DFT (PBEsol) gives the (100) face of AgIn [P21/m] (6.5 Å film) a mean distance to the nearest neighbour of 2.779 Å, a distance between the film's outermost nuclei of 4.424 Å and a shortest distance between two atoms of 2.762 Å.
DFT (PBEsol) predicts that the (10-10) face of CoPt [P-3m1] (4.6 Å film) (remark: doubtful: the cells may differ in a second way, such as a distortion that only some of them made, so their differences needn't come from the stated change) has a mean distance to the nearest neighbour of 2.440 Å, a distance between the film's outermost nuclei of 2.403 Å and a shortest distance between two atoms of 2.364 Å.
DFT (r2SCAN) gives the (100) face of Zr5TiC6 [C2/m] (6.9 Å film) a mean distance to the nearest neighbour of 2.235 Å, a distance between the film's outermost nuclei of 4.574 Å and a shortest distance between two atoms of 2.209 Å.
DFT (r2SCAN) predicts that the (100) face of Ba3In2Ge2 [Immm] (11.2 Å film) has a mean distance to the nearest neighbour of 3.082 Å, a distance between the film's outermost nuclei of 9.549 Å and a shortest distance between two atoms of 2.590 Å.
hybrid DFT (HSE06) predicts that the (100) face of TiGeO4 [I-4m2] (7.4 Å film) has a mean distance to the nearest neighbour of 1.818 Å, a distance between the film's outermost nuclei of 5.804 Å and a shortest distance between two atoms of 1.766 Å.
rev-vdW-DF2 predicts that a sheet of GeBiGaTe4 [R3m] (2 layers) has a mean distance to the nearest neighbour of 2.933 Å, a height between the outermost atoms of 24.11 Å and a mean spacing of the layers of 13.48 Å.
hybrid DFT (HSE06) gives the (100) face of Rb4KF5 [I4/mmm] (3.9 Å film) a mean distance to the nearest neighbour of 2.584 Å, a distance between the film's outermost nuclei of 2.169 Å and a shortest distance between two atoms of 2.496 Å.
DFT (r2SCAN) gives the (010) surface of Sc6SiSe3S2 [C2/m] (16.8 Å film) a mean distance to the nearest neighbour of 2.618 Å, a distance between the film's outermost nuclei of 15.47 Å and a shortest distance between two atoms of 2.503 Å.